DFT results

Task: estimate the DFT (LDA) result for bilayer ZnBr2 on PtSe2 (CdI2-type, parallel, AbC AbC) (site order bottom to top, uppercase = anion, coherently strained layers) (remark: not checked against measurements).
Answer: interlayer spacing between the facing atomic planes 2.999 Å, electrostatic potential step (vacuum above minus below) 289.2 mV, interlayer shear mode of rigid layers 15.6 cm-1 and interlayer breathing mode of rigid layers 25.4 cm-1

Q: What does DFT (LDA) give for a bilayer of MoSiGeN4 (N-Si-N-Mo-N-Ge-N from the bottom) on MoSi2N4 in AbBcBbA BcCaCcB stacking (site order bottom to top, uppercase = anion, coherently strained layers) (remark: not checked against measurements)?
A: The interlayer spacing between the facing atomic planes is 2.993 Å, the electrostatic potential step (vacuum above minus below) is -418.1 mV, the interlayer shear mode of rigid layers is 16.5 cm-1 and the interlayer breathing mode of rigid layers is 26.8 cm-1.

Task: estimate the r²SCAN+rVV10 result for a bilayer of GaSe-type In2SeTe (Se-In-In-Te from the bottom) in AbbA CaaC stacking (anion positions in capital letters, lowest atomic plane first).
Answer: interlayer spacing between the facing atomic planes 3.269 Å, interlayer shear mode of rigid layers 11.6 cm-1 and interlayer breathing mode of rigid layers 21.0 cm-1

Q: What does DFT (LDA) give for a bilayer of H-WSTe (Te-W-S from the bottom) on H-WSTe (S-W-Te from the bottom) in AbA BcB stacking (anion positions in capital letters, lowest atomic plane first) (remark: not checked against measurements)?
A: The interlayer spacing between the facing atomic planes is 3.528 Å, the electrostatic potential step (vacuum above minus below) is -21.1 mV, the interlayer shear mode of rigid layers is 14.8 cm-1, the interlayer breathing mode of rigid layers is 23.6 cm-1, the splitting of the top two valence bands at K is 51 meV and the mean electrostatic potential at the upper layer's atoms minus the lower's is -15.6 mV.

Task: estimate the rev-vdW-DF2 result for a bilayer of MoSiGeN4 (N-Si-N-Mo-N-Ge-N from the bottom) on MoSiGeN4 (N-Ge-N-Mo-N-Si-N from the bottom) in AbBcBbA BaAcAaB stacking (anion positions in capital letters, lowest atomic plane first) (remark: not checked against measurements).
Answer: interlayer spacing between the facing atomic planes 2.854 Å, interlayer shear mode of rigid layers 24.4 cm-1 and interlayer breathing mode of rigid layers 31.7 cm-1

Q: What does r²SCAN+rVV10 give for the bilayer with SnS2 below and SnSSe above, AbC AcB stacking, SnSSe layered S-Sn-Se from the bottom (site order bottom to top, uppercase = anion, coherently strained layers) (remark: not checked against measurements)?
A: The interlayer spacing between the facing atomic planes is 3.045 Å, the electrostatic potential step (vacuum above minus below) is 313.4 mV, the interlayer shear mode of rigid layers is 17.9 cm-1, the interlayer breathing mode of rigid layers is 30.2 cm-1 and the electron transfer from the lower layer to the upper is -0.34 ×10¹² cm⁻².

Q: What does DFT (LDA) give for a bilayer of α-In2Se3-type Al2Te3 (fourfold side down) in AbBcA BaAcB stacking (anion positions in capital letters, lowest atomic plane first) (remark: not checked against measurements; rough, as the gap is nearly or fully closed)?
A: The interlayer spacing between the facing atomic planes is 3.310 Å, the electrostatic potential step (vacuum above minus below) is -2079.8 mV, the interlayer shear mode of rigid layers is 12.7 cm-1 and the interlayer breathing mode of rigid layers is 22.1 cm-1.

Task: estimate the DFT (LDA) result for bilayer In2Te3 in the α-In2Se3 structure with oppositely polarized layers (tetrahedral sides inward, AcBbA BcCaB stacking) (anion positions in capital letters, lowest atomic plane first) (remark: not checked against measurements; a layer's own planes slip at some shifts, so it may keep its form only by symmetry).
Answer: interlayer spacing between the facing atomic planes 3.074 Å, electrostatic potential step (vacuum above minus below) -51.9 mV, interlayer shear mode of rigid layers 12.4 cm-1, interlayer breathing mode of rigid layers 20.0 cm-1 and mean electrostatic potential at the upper layer's atoms minus the lower's -55.0 mV